DFT results

We ran r2SCAN on orthorhombic CaMn$_2$C$_2$ (space group Fddd) and found that its largest spin moment within a sphere is 2.10 μB and its best other order less best altermagnet is -188 meV per magnetic atom.
We ran r2SCAN on cubic LaMn$_4$Sb$_{12}$ (space group Im$\bar{3}$) and found that its largest spin moment within a sphere is 3.50 μB and its best other order less best altermagnet is -38 meV per magnetic atom.
When monoclinic VMoTe$_4$ (space group Cm) is calculated with r2SCAN+rVV10, the largest spin moment within a sphere is 0.71 μB.
We ran r2SCAN on Zr2MnGa (space group P4/mmm) and found that its largest spin moment within a sphere is 3.73 μB.
When monoclinic Sr$_7$Mn$_4$O$_{12}$ (space group P2$_1$/c) is calculated with r2SCAN+U, the largest spin moment within a sphere is 3.51 μB and the best other order less best altermagnet is -54 meV per magnetic atom.
We ran r2SCAN on orthorhombic FeGeAsO (space group Pmc2$_1$) and found that its largest spin moment within a sphere is 3.08 μB and its best other order less best altermagnet is -176 meV per magnetic atom.
When RbNaFe2I8 (space group P-3) is calculated with r2SCAN+U+rVV10, the largest spin moment within a sphere is 3.83 μB.
When monoclinic Ba$_3$ScNp$_2$O$_9$ (space group Cm) is calculated with r2SCAN+U, the largest spin moment within a sphere is 2.53 μB.
When Na2EuInSb2 (space group Pmc21) is calculated with r2SCAN+rVV10, the largest spin moment within a sphere is 6.88 μB, the mean spin splitting in the top 1 eV of filled states is 0.003 eV, the mean spin splitting in the bottom 1 eV of empty states is 0.020 eV and the best other order less best altermagnet is -0.9 meV per magnetic atom.
When cubic FrOs$_2$O$_6$ (space group Fd$\bar{3}$m) is calculated with r2SCAN, the largest spin moment within a sphere is 0.65 μB and the best other order less best altermagnet is -0.2 meV per magnetic atom.
When monoclinic Rb$_2$Cr$_2$NpS$_6$ (space group C2/m) is calculated with r2SCAN, the largest spin moment within a sphere is 3.05 μB.
When rhombohedral BaMn$_2$(PO$_4$)$_2$ (space group R$\bar{3}$) is calculated with r2SCAN+U, the largest spin moment within a sphere is 4.22 μB.